compound	symmetry	case	functional	remark	result	observed
cubic Ti₇GaN₂	Fm3̄m	substitutional O on the N site, 1 in 8	r2SCAN+D3(BJ)-ATM	doubtful: the average over energy may be far from the value at the Fermi level itself, and can even change the other way	N(E) within ~0.4 eV of EF 0.810 states/eV per atom	-
Sn4Ge9Si3	P1	neutral Si interstitial, 32-atom cell, from the pure elements	PBEsol	doubtful: a label or description may not fit the structure that was computed	formation energy 1.7 eV	-
rhombohedral TiTaNb₂Co₁₂	R3m	neutral Ti antisite on the Co site (next to 8 Co, 3 Nb and 1 Ti), 48-atom cell, from the pure elements	r²SCAN	doubtful: the cells may differ in a second way, such as a distortion that only some of them made, so their differences needn't come from the stated change	formation energy 0.3 eV	-
orthorhombic HgZn₄STe₄	F222	-	r²SCAN	-	V/N 28 A^3/atom	-
Sc4AsTe3	I4/mmm	(100) surface, 14.2 Å film	LDA	-	WF 3.7 eV	-
orthorhombic NaPdPS₄	Fmmm	neutral P antisite on the S site, 28-atom cell, from the pure elements	WC	doubtful: it includes the strain energy of another functional's geometry	formation energy 1.7 eV	-
orthorhombic Ti₆RhCu	Fmmm	substitutional Ni on the Cu site, 1 in 4	r2SCAN+rVV10	doubtful: it includes the strain energy of another functional's geometry	substitution energy -0.5 eV	-
LaAg6Al6	C2/m	neutral Al vacancy (site 2 of 2), 26-atom cell	HSE12s	-	N(E) within ~0.4 eV of EF 0.289 states/eV per atom	-
CoNi3	P4/mmm	(110) surface, 3.5 Å film	PBEsol	-	mean nearest-neighbour distance 2.346 Å; extent of the slab's atomic coordinates along the surface normal 1.632 Å; shortest interatomic distance 2.310 Å	-
trigonal GaBAs₂(112̄0) surface	P3m1	11.0 Å film	PBEsol	-	surface energy γ 0.4 J/m2	-
tetragonal NbPt₃Al₂	P4/mmm	-	LDA	-	theoretical E_gap 0.0 eV	-
tetragonal WGeSi	I4mm	neutral interstitial O atom, 36-atom cell, from the pure elements	LDA	doubtful: it includes the strain energy of another functional's geometry	formation energy 0.4 eV	-
cubic MgZrRhIn	F4̄3m	-	r2SCAN+SOC	-	V/N 18 A^3/atom	-
TaTe2	-	sheet	HISS	-	WF 5.1 eV	-
BaCuSn	P-6m2	neutral Ba vacancy, 24-atom cell, from the pure elements	r2SCAN+SOC	doubtful: it includes the strain energy of another functional's geometry	formation energy 3.7 eV	-
Sc2TiAs3	I4/mmm	(110) surface, 8.0 Å film	PBEsol	-	surface energy γ 0.7 J/m2	-
tetragonal FeCo₄Al₅(110) surface	P4/mmm	4.0 Å film	SevenNet-0 (machine-learned potential)	-	surface energy γ 2.2 J/m2	-
BaCaBiBr	R-3m	-	HISS	doubtful	electron effective mass m* 0.57 m0	-
orthorhombic Hf₃NiC	Cmcm	-	HSE06	-	theoretical E_gap 0.0 eV	-
Co13Au2Ni12	I4/mmm	far pair	optPBE-vdW	-	N(E) within ~0.4 eV of EF 1.118 states/eV per atom; spin polarization near EF -66.05 %; total spin moment ms of the cell 28.22 μB; maximum site-projected spin moment 1.711 μB	-
orthorhombic V₂AuS₄	Imm2	-	HSE06	doubtful: it includes the strain energy of another functional's geometry	ΔHf -0.9 eV atom⁻¹	-
cubic TaTcIrAl(110) surface	F4̄3m	6.5 Å film	r²SCAN	-	N(E) within ~0.2 eV of EF 0.681 states/eV per atom	-
BaBi2O6	Fddd	(010) surface, 4.0 Å film	HSEsol	-	theoretical Eg^dir 2.993 eV	bulk BaBi2O6 (P-31m): optical gap = 2.6 eV (diffuse reflectance)
tetragonal MgSc₂Zn(110) surface	P4mm	4.4 Å film	HSE06	-	WF 3.2 eV	-
orthorhombic LaPdIn₄	Cmcm	-	PET-OMat-S (machine-learned potential)	without LO-TO splitting	highest-frequency Γ mode without LO–TO splitting 187 cm-1	-
rhombohedral Al₅As₃Sb₂	R3m	-	HSE06	-	theoretical largest energy gap near the Fermi level 1.326 eV; theoretical energy separation between the highest filled and lowest empty states 1.326 eV	-
YRhAu2	P4/mmm	-	HISS	-	N(E) within ~0.4 eV of EF 0.139 states/eV per atom	-
monoclinic CdZn₄S₅	Cm	neutral S vacancy (site 2 of 5), 30-atom cell, from the pure elements	r²SCAN	-	formation energy 3.6 eV	-
monoclinic Ag₄Cu₄Ti₂SeS₇	C2	close pair	PET-MAD-S 1.6+D3(BJ) (machine-learned potential)	-	E_int of the pair (< 0 for attraction) -0.004 eV	-
CaCuIn	P-62m	(10-10) surface, 19.1 Å film	HSE06	-	WF 2.8 eV	-
hexagonal ZrPtAl	P6̄2m	-	HSE06	doubtful: it includes the strain energy of another functional's geometry	ΔHf -1.2 eV atom⁻¹	-
PtAu4	I4/m	neutral Au vacancy, 30-atom cell, Pt-rich	r2SCAN+rVV10	-	formation energy 0.9 eV	-